* ZnTiF6 [P-31c], vanadium replacing Ti, 1/6 substitution: r2SCAN+D3(BJ)-ATM total spin magnetic moment of the cell 1 Bohr magnetons, largest local magnetic moment (spin contribution) 0.870 Bohr magnetons
* Hf3Nb3Si2 [R-3]: WC calculated electronic band gap 0.00 eV